Relaxed structures from a DFT study of the aqueous oxidation of the Si-Si bond of SiF3-SiH(SiH3)2 (a cluster model of silicon) by H2O2; 3 further explicit waters, multistep oxidation

They can include metastable forms and fragments. Learned potentials proposed many of the starting structures.

The reactants' complex (3 F, 15 H, 5 O and 4 Si atoms, singlet), relaxed in B3LYP-D4 in a continuum of water:
27
pbc="F F F"
F -1.539 -2.092 -1.179
Si -1.64 -1.328 0.231
F -2.741 -2.227 1.009
F -0.307 -1.7 1.053
Si -2.393 0.87 0.233
Si -2.28 1.777 -1.93
Si -1.27 2.105 1.889
O 0.234 -0.079 -1.235
O 1.153 0.93 -0.783
O 1.951 -0.073 1.633
O 3.488 -1.932 0.25
O 1.899 -2 -1.963
H -3.818 0.742 0.652
H -3.409 2.732 -2.09
H -1.009 2.51 -2.136
H -2.42 0.707 -2.948
H 0.012 2.645 1.382
H -1.009 1.248 3.074
H -2.148 3.233 2.295
H 0.844 -0.802 -1.576
H 1.418 0.613 0.119
H 2.295 0.519 2.321
H 1.201 -0.538 2.037
H 3.004 -1.298 0.828
H 3.512 -2.762 0.75
H 2.521 -2.026 -1.19
H 2.45 -1.772 -2.727

The products' complex (3 F, 15 H, 5 O and 4 Si atoms, singlet), relaxed in B3LYP-D4 in a continuum of water:
27
pbc="F F F"
F -0.947 2.812 1.708
Si -0.528 1.721 0.558
F 1.117 1.948 1.001
F -2.15 1.559 0.127
Si 0.827 -0.86 1.465
Si 2.223 -1.273 -0.38
Si 1.997 0.06 3.285
O -0.186 2.213 -1.008
O -0.456 0.11 0.993
O -2.396 -1.511 -0.032
O -1.527 -1.477 -2.389
O -1.231 0.895 -3.093
H 0.197 -2.142 1.879
H 2.823 -0.011 -0.886
H 3.323 -2.198 0.007
H 1.456 -1.9 -1.493
H 1.11 0.975 4.053
H 3.199 0.813 2.844
H 2.45 -1.023 4.203
H 0.745 2.43 -1.164
H -1.829 -0.84 0.422
H -1.908 -1.502 -1.409
H -3.304 -1.171 0.018
H -1.402 -0.461 -2.684
H -0.646 -1.893 -2.374
H -0.873 1.429 -2.331
H -2.086 1.296 -3.32

The products' complex (3 F, 15 H, 5 O and 4 Si atoms, singlet), relaxed in B3LYP-D4 in a continuum of water:
27
pbc="F F F"
F -0.353 -2.32 -0.788
Si -0.732 -1.612 0.731
F -1.145 -0.963 2.232
F -0.625 -3.1 1.41
Si 1.775 -0.402 -0.534
Si 2.668 -2.404 -1.384
Si 0.808 0.923 -2.217
O -1.06 2.827 1.095
O 0.65 -0.674 0.677
O -3.073 1.376 0.848
O -2.186 -1.046 0.115
O 0.671 1.498 2.337
H 2.856 0.381 0.124
H 1.959 -2.845 -2.611
H 4.103 -2.208 -1.736
H 2.586 -3.481 -0.363
H 0.31 2.21 -1.656
H 1.813 1.231 -3.27
H -0.339 0.221 -2.85
H -0.687 3.021 0.216
H 0.655 0.619 1.883
H -3.68 1.702 0.164
H -1.918 2.214 0.958
H -2.792 0.466 0.556
H -2.327 -1.245 -0.823
H -0.337 2.281 1.632
H 0.4 1.329 3.253

An intermediate (3 F, 15 H, 5 O and 4 Si atoms, singlet), relaxed in B3LYP-D4 in a continuum of water:
27
pbc="F F F"
F -1.988 -0.012 1.773
Si -0.781 1.08 1.476
F -0.563 2.016 2.801
F -1.908 2.174 0.832
Si 0.443 1.24 -0.532
Si 0.832 3.508 -0.984
Si -0.864 0.337 -2.259
O 0.268 -0.622 3.375
O 0.471 -0.093 2.024
O -1.956 -2.576 0.559
O 1.803 -2.342 -1.439
O 0.586 -2.377 0.835
H 1.75 0.525 -0.512
H -0.451 4.207 -1.254
H 1.495 4.178 0.168
H 1.71 3.668 -2.175
H -0.126 0.343 -3.551
H -1.261 -1.064 -1.961
H -2.104 1.142 -2.428
H 0.998 -0.196 3.859
H -2.219 -2.495 -0.372
H -2.195 -1.72 0.963
H 2.455 -3.057 -1.519
H 2.314 -1.522 -1.543
H 0.629 -1.45 1.264
H 1.076 -2.355 -0.061
H -0.414 -2.536 0.663

An intermediate (3 F, 15 H, 5 O and 4 Si atoms, singlet), relaxed in B3LYP-D4 in a continuum of water:
27
pbc="F F F"
F -0.14 -2.084 -2.057
Si 0.676 -1.324 -0.78
F 1.552 -0.42 0.413
F 1.975 -2.302 -0.974
Si -1.018 -1.775 0.768
Si -2.359 0.145 0.939
Si -0.116 -2.295 2.869
O 0.968 2.68 1.51
O 1.348 1.528 2.28
O -0.294 0.315 -4.082
O 0.735 0.105 -1.751
O 1.803 2.269 -1.082
H -1.891 -2.893 0.312
H -1.565 1.286 1.467
H -3.508 -0.077 1.857
H -2.894 0.534 -0.393
H -1.179 -2.734 3.814
H 0.562 -1.108 3.45
H 0.882 -3.393 2.758
H 1.496 2.998 -1.644
H 1.404 0.816 1.6
H -0.159 1.209 -4.438
H -1.258 0.194 -4.07
H -0.008 2.657 1.541
H 0.305 0.167 -2.682
H 1.179 1.012 -1.461
H 1.506 2.492 -0.166
